DFT-PBEsol run on Lu2CuO4 in I4/mmm finished: density of states within about 0.2 eV of the Fermi level = 0.096 states/eV per atom
MGGAC run on Ti2Si in Cmcm finished: density of states within about 0.2 eV of the Fermi level = 0.852 states/eV per atom
HSEsol run on NbCoCu4 in F-43m (remark: doubtful: the average over energy may be far from the value at the Fermi level itself, and can even change the other way) finished: density of states within about 0.2 eV of the Fermi level = 0.164 states/eV per atom
DFT-HSE06 run on Fe2P-type Pt2Ge finished: density of states within about 0.2 eV of the Fermi level = 0.185 states/eV per atom, shear modulus (Hill average) = 45.15 GPa, Young's modulus (Hill average) = 126.4 GPa, elastic constant C11 = 259.2 GPa, elastic constant C12 = 204.7 GPa, elastic constant C13 = 185.0 GPa
SOGGA11 run on Cu2Al in I4/mmm, on the lattice of Ni2Al finished: density of states within about 0.2 eV of the Fermi level = 0.241 states/eV per atom, mean Fermi velocity = 11.06 10⁵ m/s, elastic constant C11 = 215.3 GPa, elastic constant C12 = 154.9 GPa, elastic constant C13 = 174.9 GPa, elastic constant C33 = 157.4 GPa
AM05+SOC run on MnHg3Se4 in P-43m, No. 215 finished: density of states within about 0.2 eV of the Fermi level = 0.051 states/eV per atom, largest spin moment on one atom = 4.129 μB, largest orbital moment on one atom, in size = 0.014 μB
r2SCAN+SOC run on Pt4GeS5 in R-3m finished: density of states within about 0.2 eV of the Fermi level = 0.449 states/eV per atom
DFT (LDA) run on CoNi3Sn2 in P-3m1, No. 164, (0001) in-plane biaxial strain of -3.6% finished: density of states within about 0.2 eV of the Fermi level = 0.640 states/eV per atom